First-principles data

## Ir7CoGe8 (space group R3, rhombohedral)
PBEsol results
energy of mixing from CoGe and IrGe in the P213 structure: 10.38 meV/atom